Computed values

oxygen vacancy near the HfO2/Ge(001) interface, 0.2 Å into the amorphous HfO2 from interface 2, the lower (001) face of Ge against HfO2, at a site bonded to 2 Ge + 1 Hf by HSE06 (remark: one site in one model; includes a wider rearrangement of the stack; the carrier is trapped on other atoms nearby; this method missed its lab check) -> effective correlation energy U (charge 0) 2.21 eV
interstitial H near the Si2N2O/Si(001) interface, 5.6 Å into the Si from interface 1, bonded to 2 Si at charge +1, bonded to 1 Si at charge -1 by TASK (remark: one site in one model; its depth differs with its charge; the same calculation in HSE06 missed its lab check) -> effective correlation energy U (charge 0) -0.19 eV
interstitial Ga near the a-Al2O3/a-InGaZn4O7 interface, 0.2 Å into the amorphous Al2O3 from interface 1, bonded to 4 O at charge +3, bonded to 3 O + 2 Zn at charge +1 by HSE06 (remark: one site in one model; includes a wider rearrangement of the stack; the defect moves or rebonds away from this site; not converged with the cell's size; its depth differs with its charge; this method missed its lab check) -> effective correlation energy U (charge +2) -0.99 eV
interstitial O near the interface of SiO2 on the polar faces of 4H-SiC, 7.2 Å into the 4H-SiC from interface 1, the Si face, (0001), of 4H-SiC against SiO2, bonded to 1 C + 2 Si at charge +2, bonded to 4 Si at charge -2 by r²SCAN (remark: one site in one model; its depth differs with its charge; the same calculation in HSE06 missed its lab check) -> effective correlation energy U (charge +1) 0.43 eV, effective correlation energy U (charge 0) 3.59 eV